SnTe2 (Pbca) by r2SCAN+rVV10 (remark: has imaginary modes; without LO-TO splitting) → top zone-centre optical mode 166 cm^-1
MgZnPdF6 (P-31c, No. 163), calculated at 300 K by DFT-r2SCAN → percentage ratio of third-order to harmonic forces under classical thermal sampling 22, percentage contribution of four-phonon processes to the scattering of heat-carrying phonons 7, percentage of lattice thermal conductivity from wave-like tunnelling 6